transition-state theory on r2SCAN+rVV10 gives the etch step H(g) → H (on the site's own Si), with the surface's Si-C parted (the first reaction of H• near the Si-O back bond of (*CH2)2(*O)SiF; CH2 in place of two of the site's O neighbours) on (101)-oriented α-cristobalite SiO₂ with 4.9 single surface silanol groups per square nanometer (A_cell = 1.63 nm²) (remark: this method missed its lab check on barriers; another bond may react more easily; semilocal DFT tends to lower or remove radicals' barriers) a log10 of the rate of crossing the barrier in s⁻¹ (from the gas at 1 Torr, per free site, 25 °C) of -6.1, a log10 of the rate of crossing the barrier in s⁻¹ (from the gas at 1 Torr, per free site, 250 °C) of -1.5, a log10 of the rate of crossing the barrier in s⁻¹ (from the gas at 1 Torr, per free site, 600 °C) of 1.0 and a log10 of the rate constant of crossing the barrier in s⁻¹ (from the adsorbed state, 25 °C) of -1.2. transition-state theory on r2SCAN+rVV10 gives the etch step PF3(g) → F (on 1 Ge) + PF2 (on 1 Ge) (PF3 breaking its P-F bond) on bare Ge(111), with adatoms and rest atoms (2×2) (A_cell = 1.66 nm²) (remark: not checked against measurements; a lower path may exist) a log10 of the rate of crossing the barrier in s⁻¹ (from the gas at 1 Torr, per free site, 25 °C) of -11.7, a log10 of the rate of crossing the barrier in s⁻¹ (from the gas at 1 Torr, per free site, 250 °C) of -6.2, a log10 of the rate of crossing the barrier in s⁻¹ (from the gas at 1 Torr, per free site, 600 °C) of -3.1, a log10 of the rate constant of crossing the barrier in s⁻¹ (from the adsorbed state, 25 °C) of -5.8, a log10 of the rate constant of crossing the barrier in s⁻¹ (from the adsorbed state, 250 °C) of 1.5 and a log10 of the rate constant of crossing the barrier in s⁻¹ (from the adsorbed state, 600 °C) of 5.4. transition-state theory on r2SCAN+rVV10 gives the reaction O-H* + InMe3 → O-InMe2* + CH4 (first ligand exchange) on Si(111), with one OH on each top Si atom (A_cell = 1.15 nm²) (remark: this method missed its lab check on barriers) a log10 of the rate of crossing the barrier in s⁻¹ (from the gas at 1 Torr, per free site, 100 °C) of 2.4, a log10 of the rate of crossing the barrier in s⁻¹ (from the gas at 1 Torr, per free site, 200 °C) of 1.7, a log10 of the rate of crossing the barrier in s⁻¹ (from the gas at 1 Torr, per free site, 300 °C) of 1.2, a log10 of the rate of crossing the barrier in s⁻¹ (from the gas at 1 Torr, per free site, 400 °C) of 0.9, a log10 of the rate constant of crossing the barrier in s⁻¹ (from the adsorbed state, 100 °C) of 5.5 and a log10 of the rate constant of crossing the barrier in s⁻¹ (from the adsorbed state, 200 °C) of 7.0. transition-state theory on HSE06-D3(BJ)//r2SCAN+rVV10 predicts that the etch step (*N)Si(OH)3 + H2O(g) → *NH + Si(OH)4(g) (H2O breaking the last Si-N back bond; once the site has reacted with 2 H2O) on amorphous Si₃N₄ slab bearing 4.3 NH₂ and 4.3 NH per square nanometer of surface (at the silicon atom originally bound to oxygen at 1.63, 1.64 and 1.64 Å and to nitrogen at 1.71 Å, with the 1.71 Å bond being cleaved, 1.16 nm² slab model) (remark: r2SCAN+rVV10 missed its lab check on barriers; its edge-sharing tetrahedra may be unusually reactive; one patch of a glass that a learned potential made; one site of one small amorphous model; the surface is metastable, as it has a lower form) has a log10 of the rate of crossing the barrier in s⁻¹ (from the gas at 1 Torr, per free site, 25 °C) of -15.9, a log10 of the rate of crossing the barrier in s⁻¹ (from the gas at 1 Torr, per free site, 250 °C) of -8.2, a log10 of the rate of crossing the barrier in s⁻¹ (from the gas at 1 Torr, per free site, 600 °C) of -4.0, a log10 of the rate constant of crossing the barrier in s⁻¹ (from the adsorbed state, 25 °C) of -14.3, a log10 of the rate constant of crossing the barrier in s⁻¹ (from the adsorbed state, 250 °C) of -2.8 and a log10 of the rate constant of crossing the barrier in s⁻¹ (from the adsorbed state, 600 °C) of 3.4.